Computed values

[r2SCAN+rVV10] HgZn2Be7Te10 (C2, monoclinic): lattice thermal conductivity κa at 300 K from r2SCAN BTE calculations = 6.11 W/(m K), κL along b at 300 K (r2SCAN, phonon BTE) = 3.88 W/(m K), phonon thermal conductivity along the c axis at 300 K from r2SCAN Boltzmann transport calculations = 6.41 W/(m K), phonon mean-free-path at a normalised accumulated thermal conductivity of 0.5 at 300 K (Peierls–Boltzmann equation, r²SCAN) = 48.7 nm, average LTC at 300 K excluding isotope scattering, from r2SCAN Boltzmann transport calculations = 5.81 W/(m K), Γ_4ph/Γ_total of heat-carrying phonons at 300 K (r2SCAN, BTE) = 13.2 %
[MPB, on r2SCAN with the gap of HSE06] Be7C2N2 (P-4m2, tetragonal): lower wavelength bound of a waveguide's anomalous-dispersion regime = 524 nm
[r²SCAN] LiLuF4 (I4_1/amd, tetragonal) (remark: without LO-TO splitting): highest optical phonon frequency at Γ = 655 cm^-1
[r2SCAN+U] CoMn2O3 (Cmc2_1, orthorhombic): volumetric mass density = 4.68 g cm⁻³
[HSE06] Sr5Ti2N6 (C2/c, monoclinic): lattice thermal conductivity κa at 300 K (Boltzmann transport, HSE06 hybrid functional) = 1.95 W/(m K), lattice contribution to the thermal conductivity along b at 300 K (Boltzmann transport, HSE06 hybrid functional) = 1.78 W/(m K), HSE06 κph(300 K) along the crystallographic c axis from the Peierls–Boltzmann equation = 1.48 W/(m K), mean free path above which phonons carry half of the heat at 300 K (Boltzmann transport, HSE06) = 9.4 nm, average lattice thermal conductivity without isotope scattering at 300 K from the Boltzmann transport equation using HSE06 = 1.74 W/(m K), 4-phonon scattering normalised by total scattering for heat-transporting modes at 300 K (phonon Boltzmann equation, HSE06 hybrid DFT) = 9.4 %
[AMSET (on r2SCAN's bands)] Ba8SrO9 (I4/mmm, tetragonal), wavelength: 248, thickness: 2000, diameter: 80, bias: 5, gap: HSE06, bands: semilocal: electron mobility in the photodiode = 26.4 cm²/(V s), mobility μp of holes in the photodiode material = 6.4 cm²/(V s)
[r2SCAN+U] La2Cu2O5 (Pnma, orthorhombic): formation energy = -2.42 eV/atom
[G0W0@r2SCAN] BOF (Pca2_1, orthorhombic): computed smallest direct gap from G0W0 with spin-orbit coupling = 13.37 eV, computed ΔEg (direct minus fundamental, SOC-corrected G0W0) = 0.00 eV